| crystal | symmetry | system | functional | remark | result |
|---|---|---|---|---|---|
| B3Ca3LiMgN6 | R-3m | +2.4% (0001) biaxial strain | DFT-r2SCAN | - | strain energy per atom 9.101 meV/atom; average of the two in-plane principal stresses (tension taken as positive) 4.875 GPa |
| Lu2O6ScY | R3 | -0.5% (11-20) biaxial strain | DFT-PBEsol | - | strain energy per atom 0.648 meV/atom; average of the two in-plane principal stresses (tension taken as positive) -1.221 GPa |
| rhombohedral BaO3Ti | - | -4.5% uniaxial strain parallel to [0001] | rigid-ion Morse (force field) | doubtful | strain energy per atom 26.49 meV/atom; axial stress under uniaxial loading (tensile positive) -14.78 GPa |
| Na2O4SiZn | Pc | -2.4% (001) biaxial strain | MACE-MPA-0 (machine-learned potential) | - | strain energy per atom 3.644 meV/atom; average of the two in-plane principal stresses (tension taken as positive) -1.784 GPa |
| CNTaV | P3m1 | +3% (10-10) biaxial strain | PET-OMat-S (machine-learned potential) | - | strain energy per atom 37.47 meV/atom; average of the two in-plane principal stresses (tension taken as positive) 18.88 GPa |
| HfSSe | P3m1 | +1.5% shear, axes [0001] and [1-100] | rev-vdW-DF2 | - | strain energy per atom 0.183 meV/atom; τ_shear 0.167 GPa |
| Bi2O6Zn | P4_2/mnm | +1% (001) biaxial strain | DFT-PBE | - | strain energy per atom 1.131 meV/atom; average of the two in-plane principal stresses (tension taken as positive) 1.603 GPa |
| CHfN3Ti3 | Amm2 | +2.25% equibiaxial strain in (100), other strain components zero | PET-OMat-S (machine-learned potential) | - | strain energy per atom 18.88 meV/atom; average of the two in-plane principal stresses (tension taken as positive) 12.45 GPa |
| Cl3PSc2 | P4/mmm | -1.5% uniaxial strain parallel to [110] | PET-MAD-S 1.6 (machine-learned potential) | - | strain energy per atom 1.818 meV/atom; axial stress under uniaxial loading (tensile positive) -1.710 GPa |
| wurtzite CdSe | P6_3mc | +1.5% (0001) biaxial strain | SevenNet-0+D3(BJ) (machine-learned potential) | - | strain energy per atom 2.861 meV/atom; average of the two in-plane principal stresses (tension taken as positive) 1.045 GPa |
| ordered Ba0.5Ca0.5ZrO3 | Imm2 | -1.5% uniaxial strain parallel to [100] | PET-OMat-S (machine-learned potential) | - | strain energy per atom 2.113 meV/atom; axial stress under uniaxial loading (tensile positive) -3.149 GPa |
| AgBr4CuRb | P4_2/mmc | +2% (100) biaxial strain | PET-OMat-S (machine-learned potential) | - | strain energy per atom 2.106 meV/atom; average of the two in-plane principal stresses (tension taken as positive) 0.444 GPa |
| CaO4S | F-43m | +0.5% uniaxial strain parallel to [001] | DFT-PBEsol | - | strain energy per atom 0.019 meV/atom; axial stress under uniaxial loading (tensile positive) 0.042 GPa |
| CuTaS3 | Pnma | +2.4% biaxial strain in the (001) plane | PET-OMat-S+D3(BJ) (machine-learned potential) | - | strain energy per atom 7.640 meV/atom; average of the two in-plane principal stresses (tension taken as positive) 2.629 GPa |
| ordered Mg0.25Zn0.75O | P-4m2 | +4.5% uniaxial strain parallel to [110] | rigid-ion Morse (force field) | - | strain energy per atom 3.676 meV/atom; axial stress under uniaxial loading (tensile positive) 2.520 GPa |
| ordered Zn0.5Cd0.5Se0.25Te0.75 | R3m | -3.6% equibiaxial strain in (0001), other strain components zero | MACE-MPA-0 (machine-learned potential) | - | strain energy per atom 26.72 meV/atom; average of the two in-plane principal stresses (tension taken as positive) -4.083 GPa |
| ordered Na0.5Li0.5FeP | P4mm | -1% (001) biaxial strain | PET-MAD-S 1.6 (machine-learned potential) | - | strain energy per atom 1.549 meV/atom; average of the two in-plane principal stresses (tension taken as positive) -1.605 GPa |
| CN2NbTa2 | Pm | +0.75% uniaxial strain parallel to [010] | MACE-MPA-0 (machine-learned potential) | - | strain energy per atom 0.835 meV/atom; axial stress under uniaxial loading (tensile positive) 3.135 GPa |
| InSbSe3 | R3m | -1.5% (0001) biaxial strain | MACE-MPA-0+D3(BJ) (machine-learned potential) | - | strain energy per atom 3.436 meV/atom; average of the two in-plane principal stresses (tension taken as positive) -1.469 GPa |
| ordered Ba0.5Ca0.5TiO3 | P4/mmm | +1.5% uniaxial strain parallel to [100] | MACE-MPA-0 (machine-learned potential) | - | strain energy per atom 1.920 meV/atom; axial stress under uniaxial loading (tensile positive) 3.239 GPa |
| ordered Cs2Hf0.5Zr0.5I6 | R-3m | -2% (10-10) biaxial strain | PET-OMat-S (machine-learned potential) | - | strain energy per atom 1.912 meV/atom; average of the two in-plane principal stresses (tension taken as positive) -0.320 GPa |
| P-AuBr | - | +2% strain along [100], no Poisson relaxation | PBE+D3(BJ) | - | strain energy per atom 0.796 meV/atom; axial stress under uniaxial loading (tensile positive) 0.503 GPa |
| Mo2Si6W | C222 | +3% (010) biaxial strain | DFT-r2SCAN | - | strain energy per atom 36.56 meV/atom; average of the two in-plane principal stresses (tension taken as positive) 14.05 GPa |
| hexagonal Si2W | - | +1% (11-20) biaxial strain | DFT-PBEsol | - | strain energy per atom 4.226 meV/atom; average of the two in-plane principal stresses (tension taken as positive) 5.071 GPa |
| S3Sb2 | - | atomically thin sheet, biaxial in-plane strain ε = +2.4% | DFT-r2SCAN | - | strain energy per atom 5.652 meV/atom; average in-plane stress σ_2D (+ tensile, − compressive) 1.054 N/m |
| NbRu | P4/mmm | +2.4% strain along [110], no Poisson relaxation | DFT-PBE | doubtful | strain energy per atom 7.538 meV/atom |
| SSeTi | - | atomically thin sheet, uniaxially strained in-plane by +1.2%, normal to a shortest lattice vector | GFN1-xTB (tight binding) | - | strain energy per atom 0.568 meV/atom; uniaxial membrane stress (negative in compression) 0.486 N/m |
| Co2ZrSi2 | I4/mmm | +3% biaxial strain in the (001) plane | DFT-r2SCAN | doubtful: it includes the strain energy of another functional's geometry | strain energy per atom 19.41 meV/atom |
| ordered MoS1.25Se0.75 | P3m1 | -1.2% (0001) biaxial strain | PET-OMat-S+D3(BJ) (machine-learned potential) | - | strain energy per atom 4.066 meV/atom; average of the two in-plane principal stresses (tension taken as positive) -3.021 GPa |
| ordered Ge0.75Si0.25 | R3m | +1.2% (11-20) biaxial strain | GFN1-xTB (tight binding) | - | strain energy per atom 2.885 meV/atom; average of the two in-plane principal stresses (tension taken as positive) 1.607 GPa |
| CN6SiW8 | Fmm2 | -3% strain along [100], no Poisson relaxation | PET-MAD-S 1.6 (machine-learned potential) | - | strain energy per atom 18.99 meV/atom; axial stress under uniaxial loading (tensile positive) -19.64 GPa |
| Al8C3Si3 | Cm | +2% (001) biaxial strain | DFT-PBE | doubtful | strain energy per atom 7.320 meV/atom |